Calculated properties

| formula | symmetry | system | method | remark | energy barrier for migration along [1 -1 0] [eV] | maximum saddle-point energy of jumps in which the solute moves [eV] | upper limit of the migration energy within the (1 1 0) plane [eV] | upper limit of the migration energy for three-dimensional diffusion [eV] |
|---|---|---|---|---|---|---|---|---|
| GeO2 | P42/mnm | vacancy-mediated Ga diffusion on the Ge sublattice, rutile, q = -5 | r²SCAN | The guest and the vacancy have formal charges of one sign, so they may repel, and be kept together only by the definition | 2.71 | 1.84 | 2.99 | 3.15 |